Calculated properties

Q: What does DFT-r2SCAN give for NaMg2Se2Cl (Cmc21)?
A: The d_h is 2.2 pC/N, the minimum principal piezoelectric strain coefficient for a field along the polar axis is -8.8 pC/N, the max. piezoelectric shear coefficient d_shear is 24.6 pC/N and the max. thickness-shear k² is 12.4 %.

Q: What does r2SCAN+rVV10 give for ordered SrI1.5Br0.5 (P21)?
A: The d_h is 23.8 pC/N, the minimum principal piezoelectric strain coefficient for a field along the polar axis is -16.1 pC/N, the max. piezoelectric shear coefficient d_shear is 34.0 pC/N and the max. thickness-shear k² is 10.2 %.

Task: estimate the DFT-r2SCAN result for Zn(IO3)2 (P21).
Answer: d_h 37.4 pC/N, minimum principal piezoelectric strain coefficient for a field along the polar axis -5.7 pC/N, max. piezoelectric shear coefficient d_shear 40.7 pC/N and max. thickness-shear k² 27.5 %

Task: estimate the DFT-r2SCAN result for Li5H4F (R3m).
Answer: d_h 3.1 pC/N, minimum principal piezoelectric strain coefficient for a field along the polar axis -11.2 pC/N, max. piezoelectric shear coefficient d_shear 30.9 pC/N and max. thickness-shear k² 24.3 %

Q: What does DFT-r2SCAN give for Li2CdGeO4 (I-42m)?
A: The d_h is 0.0 pC/N, the max. piezoelectric shear coefficient d_shear is 18.3 pC/N and the max. thickness-shear k² is 14.3 %.

Task: estimate the r2SCAN+rVV10 result for CaLaN2H (R3m).
Answer: d_h 0.9 pC/N, minimum principal piezoelectric strain coefficient for a field along the polar axis -1.7 pC/N, max. piezoelectric shear coefficient d_shear 56.4 pC/N and max. thickness-shear k² 23.6 %

Q: What does DFT-r2SCAN give for SrZn2O3 (Cmc21)?
A: The d_h is 0.7 pC/N, the minimum principal piezoelectric strain coefficient for a field along the polar axis is -12.1 pC/N, the max. piezoelectric shear coefficient d_shear is 24.3 pC/N and the max. thickness-shear k² is 18.4 %.

Task: estimate the DFT-r2SCAN result for KCaIrH6 (F-43m).
Answer: d_h 0.0 pC/N, max. piezoelectric shear coefficient d_shear 30.5 pC/N and max. thickness-shear k² 18.1 %

Task: estimate the DFT-r2SCAN result for scheelite-type NaBiW2O8 (I-4).
Answer: d_h 0.0 pC/N, max. piezoelectric shear coefficient d_shear 17.1 pC/N and max. thickness-shear k² 2.7 %

Task: estimate the DFT-r2SCAN result for Y3GaS6 (Cmc21).
Answer: d_h 1.2 pC/N, minimum principal piezoelectric strain coefficient for a field along the polar axis -1.4 pC/N, max. piezoelectric shear coefficient d_shear 2.9 pC/N and max. thickness-shear k² 0.3 %

Q: What does DFT-r2SCAN give for Li2SiO3 (Cmc21)?
A: The d_h is 2.4 pC/N, the minimum principal piezoelectric strain coefficient for a field along the polar axis is -4.3 pC/N, the max. piezoelectric shear coefficient d_shear is 11.5 pC/N and the max. thickness-shear k² is 10.5 %.

Task: estimate the DFT-r2SCAN result for BeTiO3 (R3c).
Answer: d_h 42.7 pC/N, minimum principal piezoelectric strain coefficient for a field along the polar axis 6.9 pC/N, max. piezoelectric shear coefficient d_shear 32.3 pC/N and max. thickness-shear k² 14.2 %